Computed values

oxygen vacancy with incorporated nitrogen near the interface between amorphous La$_2$O$_3$ and the amorphous SiO$_2$ beneath it, d$_{int}$ = 1.8 Å (in a-La$_2$O$_3$, from interface #1)
functional: TASK
remark: one site in one model; a metastable level in HSE06; includes a wider rearrangement of the stack; the same calculation in HSE06 missed its lab check
trap energy E$_T$ − E$_V$ for the +2/+1 transition, with respect to the a-La$_2$O$_3$ valence band: 1.18 eV
trap energy E$_T$ − E$_V$ for the +1/0 transition, with respect to the a-La$_2$O$_3$ valence band: 2.32 eV